formula & symmetry & system & method & remark & result \\
\hline
Co$_7$Ni$_5$ & Pmm2 & - & MACE-MPA-0 (machine-learned potential) & without LO-TO splitting & ω$_{max}$(Γ) 260 cm^-1 \\
Cr$_2$Mn$_3$Al & P4/mmm & +1.5% biaxial strain in the (100) plane, other dimensions held & DFT (PBEsol) & - & N(E) within ~0.2 eV of E$_F$ 0.718 states/eV per atom; total energy per atom referenced to zero strain 8.539 meV/atom; avg. in-plane stress (+ = tension) 8.235 GPa \\
SnGeSe$_2$ & P4/mmm & - & DFT (r2SCAN) & - & formation energy per atom -0.2 eV atom⁻¹ \\
PdPbI$_6$ & R$\bar{3}$m & +1.5% biaxial strain in the (0001) plane & LAK & doubtful: the average over energy may be far from the value at the Fermi level itself, and can even change the other way & N(E) within ~0.2 eV of E$_F$ 0.326 states/eV per atom \\
Ti$_2$Nb$_2$Ge$_3$ & R$\bar{3}$m & - & DFT (PBEsol) & - & average volume per atom 18 A^3/atom \\
Ba$_3$Ge$_2$Si$_2$ & Immm & - & N12 & - & N(E) within ~0.2 eV of E$_F$ 0.650 states/eV per atom \\
NbCdI$_4$ & C2/m & - & rev-vdW-DF2 & - & average volume per atom 34 A^3/atom \\
Co$_2$NiMoO$_6$ & R3 & - & optB88-vdW & doubtful: so small a gap may close between the k-points & calculated bandgap 0.1 eV \\